Ag₃Te₂ (P4/nmm), compare: mixture by DFT (LDA) → DFT-LDA bandgap E_g 0.00 eV
AsNV₃ (Cmcm), compare: mixture by DFT (LDA) → DFT-LDA bandgap E_g 0.00 eV; vs experiment: band gap 0 eV (filled Re3B type, a metal, no gap)
AlO₄P (Cmcm), compare: structure by DFT (LDA) → DFT-LDA bandgap E_g 5.37 eV; vs experiment: AlO4P (phase not stated): optical gap 8.1 eV
O₁₁Ra₅Sc₄ (Cc), compare: mixture by DFT (LDA) → DFT-LDA bandgap E_g 1.90 eV
LiMgPtSb (F4̄3m), compare: mixture by DFT (LDA) → DFT-LDA bandgap E_g 0.00 eV